compound & symmetry & system & functional & remark & result & experimental value \\
\hline
SnSb2Te4 & R-3m & sheet, 2 layers & HSE & - & computed lowest direct bandgap 0.545 eV & - \\
hexagonal BaTl2 intermetallic & #194 & (10-10) facet, 4.5 Å film & GGA-PBEsol & - & density of states within about 0.2 eV of the Fermi energy 1.325 states/eV per atom & - \\
rhombohedral ordered In0.5Ga0.5AlO3 & #146 & magnesium substituting for aluminum (site 2 of 2), 1 in 8 & GGA-PBE & - & substitution energy 3.03 eV & - \\
titania-II & - & neutral lithium interstitial, 24-atom cell, O-rich & r²SCAN & - & formation enthalpy -1.01 eV & - \\
rhombohedral lead tin telluride Pb4SnTe5 & #166 & - & r²SCAN & - & a-axis lattice constant 4.598 Å; lattice constant c 56.36 Å; crystal density 7.654 g cm⁻³; ⟨dNN⟩ 3.245 Å; shortest interatomic distance 3.203 Å & - \\
Se & Pm-3m & - & GGA-PBEsol & - & density of states within about 0.4 eV of the Fermi energy 0.494 states/eV per atom & - \\
trigonal ordered CdS0.75Se0.25 & #156 & nitrogen substituting for sulfur (site 3 of 3), 1 in 12 & GGA-PBEsol & - & substitution energy 3.61 eV & - \\
trigonal ordered W0.5Mo0.5SiC2 & #156 & aluminum substituting for silicon (site 1 of 2), 1 in 8 & GGA-PBEsol & - & density of states within about 0.4 eV of the Fermi energy 0.394 states/eV per atom & - \\
ilmenite-type potassium metaantimonate & - & - & GGA-PBEsol & - & direction-averaged optical dielectric constant 3.232; n∞ (orientational average) 1.798; birefringence n∥ − n⊥ relative to the optic axis -0.189 & - \\
aluminum nitride & - & (10-10) facet, 5.4 Å film & GGA-PBE & - & VBM depth below vacuum 5.65 eV & AlN (P63mc): ionisation energy 9.5 eV (air-exposed epitaxial film, unchanged after sputter and anneal, synchrotron ARUPS) \\
trigonal ordered Ge0.75Si0.25 & #156 & - & r²SCAN & - & a-axis lattice constant 3.950 Å; lattice constant c 19.58 Å & - \\
trigonal HgCd2SeTe2 & #156 & (11-20) facet, 4.5 Å film & HSE & - & computed E_gap 2.45 eV & - \\
hexagonal palladium copper phosphide PdCuP & #189 & sulfur substituting for phosphorus (9-fold site), 11.1% S & r²SCAN & - & a-axis lattice constant 6.257 Å; lattice constant c 3.649 Å; ⟨dNN⟩ (dopant site, 9-fold coordination) 2.606 Å; relative change in volume per atom 1.464 % & - \\
monoclinic ordered Hf0.75Ti0.25S2 & #10 & 2D form, 1 layer & DFT-LDA & doubtful: it includes the strain energy of another functional's geometry & heat of formation -1.67 eV per atom & - \\
orthorhombic Ti3MoCo2 intermetallic & #42 & (110) facet, 8.6 Å film & GGA-PBE & - & specific surface energy 2.31 J/m² & - \\
orthorhombic stannous oxide & #31 & 2D form, 2 layers & rev-vdW-DF2 & - & ⟨dNN⟩ 2.147 Å; thickness between the outermost atoms 8.595 Å; average interlayer spacing 5.905 Å & - \\
massicot (lead monoxide) & - & 2D form, 2 layers & revPBE+D3(BJ) & - & hole eff. mass (directional harmonic avg.) 1.385 m0 & - \\
tetragonal SnHfSi2O8 & #119 & - & GGA-PBEsol & - & bulk modulus 217 GPa & - \\
monoclinic ordered Sn0.2Si0.8C & #8 & neutral silicon vacancy defect (site 3 of 4), 30-atom cell & GGA-PBEsol & doubtful: the moment doesn't fit the electron count, so bands are partly filled on this k-mesh & net spin magnetization integrated over the cell 1.378 μB; maximum site-projected spin moment 0.288 μB & - \\
monoclinic magnesium hafnium titanium oxide MgHfTiO5 & #12 & lanthanum substituting for hafnium, 1 in 6 & PET-OMat-S (machine-learned potential) & - & substitution energy 3.06 eV & - \\
LiGaS2 & R3m & neutral Li vacancy, 28-atom cell, from the pure elements & MACE-MPA-0 (machine-learned potential) & - & formation enthalpy 2.94 eV & - \\
GeSi4 & C2/m & (100) surface, 11.3 Å film, hydrogen-capped & HSE06@PBE & - & computed E_gap 1.77 eV & Si0.8Ge0.2 (alloy, amorphous): optical gap 1.62 eV (film, hydrogenated (a-Si1-xGex:H), glow discharge) \\
cubic lithium thallium telluride Li3TlTe3 & #221 & tin substituting for thallium, 1 in 4 & r²SCAN & doubtful & density of states within about 0.4 eV of the Fermi energy 0.268 states/eV per atom & - \\
1T-PtSe2 & P-3m1 & sheet, 1 layer & PBE+D3(BJ) & - & electron affinity (EA) 4.30 eV & - \\
orthorhombic potassium sodium chloride KNa2Cl3 & #71 & (010) facet, 14.8 Å film & GGA-PBE & doubtful: it includes the strain energy of another functional's geometry & specific surface energy 0.10 J/m² & - \\
red mercury(II) iodide & - & 2D form, 1 layer & PBE+D3(BJ) & - & electron affinity (EA) 4.27 eV & - \\
monoclinic copper cadmium tin oxide Cu2CdSnO4 & #12 & - & GGA-PBEsol & - & G_Hill 32.23 GPa; Young's modulus (Voigt–Reuss–Hill average) 88.88 GPa & - \\
tetragonal ZnYAsO & #129 & (100) facet, 4.0 Å film & SevenNet-l3i5 (machine-learned potential) & - & specific surface energy 0.66 J/m² & - \\
orthorhombic ordered In0.5Ga0.5N & #31 & (100) facet, 5.0 Å film & HSE06@PBE & - & electron affinity (EA) 4.51 eV & - \\
orthorhombic cobalt nickel silicide Co3NiSi8 & #65 & neutral silicon vacancy defect (next to 2 Co and 2 Ni), 24-atom cell, from the pure elements & r²SCAN & - & formation enthalpy 2.54 eV & - \\
monoclinic ordered Ga0.6Al0.4As & #8 & (010) facet, 6.0 Å film & HSE06@PBE & - & computed E_gap 0.85 eV & Ga0.6Al0.4As (alloy, F-43m): band gap 1.92 eV (film, 296 K, band-edge photoluminescence peak energy, composition by AES) \\
CsY & - & (10-10) film, about 8 Å thick & DFT-LDA & - & computed E_gap 0.00 eV & - \\